Calculated properties

| formula | case | functional | remark | Gibbs energy of reaction at 200 °C and 1 bar [kJ/mol] | Gibbs energy of reaction at 300 °C and 1 bar [kJ/mol] | Gibbs energy of reaction at 400 °C and 1 bar [kJ/mol] |
|---|---|---|---|---|---|---|
| the gas-phase reaction Al(CH3CH(CH3)O)(CH3)2 + SiH3OSiOSiH3 → Al(Si(CH3)(OSiH3)2)(CH3CH(CH3)O)(CH3) | second reactant: a molecular model of a twofold Si, which is a silylene; surface modeled: silica | ωB97M-V//ωB97X-D3(BJ) | not checked against measurements; the new group bends back onto the metal, which a surface may not allow | -26.0 | -5.7 | 14.4 |
| gas-phase reaction Hf(CH3O)3Cp + SiH3OH → Hf(OSiH3)(CH3O)2Cp + CH3OH | second reactant: a molecular model of a lone silanol, in its smallest model; surface modeled: silica | ωB97M-V//ωB97X-D3(BJ) | not checked against measurements | -23.9 | -23.5 | -23.0 |